| formula | system | theory | remark | result |
|---|---|---|---|---|
| amorphous HfO2 surface with OH at an areal density of 6.7 nm⁻² | Cl atom (in Cl2Hf; bonded to Hf, and to Hf of the surface) of the adsorbed product of the step O-H* + O-HfCl3* → (O)2HfCl2* + HCl (earlier: HfCl4 binds at O-H and loses Cl as HCl), coverage 0.84 per nm² | r2SCAN ΔSCF on r2SCAN+rVV10 geometries | not checked against measurements; one small patch, and a learned potential made the glass; the product may have lower forms | ΔBE(Cl 2p3/2) vs. Cl bonded to Hf in HfCl4(g) -2.98 eV; initial-state contribution to the chlorine 2p3/2 chemical shift from chlorine bonded to hafnium in HfCl4 vapour -1.81 eV; final-state term of ΔBE(Cl 2p3/2) vs. gas-phase HfCl4 (reference Cl bonded to Hf) -1.17 eV |
| α-cristobalite SiO2(101) with 4.9 Q³ silanols/nm² | Cl atom (bonded to 2 Al) of intact adsorbed [AlMe2Cl]2, coverage 0.61 per nm² | r2SCAN ΔSCF on r2SCAN+rVV10 geometries | not checked against measurements; partly dissociated, with a bond stretched by over 18% | core-level Cl 2p3/2 binding-energy shift (relative to Cl bonded to 2 Al in gaseous [AlMe2Cl]2) -0.80 eV; initial-state part of the Cl 2p3/2 shift (relative to Cl bonded to 2 Al in gaseous [AlMe2Cl]2) -0.25 eV; final-state (screening) part of the Cl 2p3/2 shift (relative to Cl bonded to 2 Al in gaseous [AlMe2Cl]2) -0.55 eV |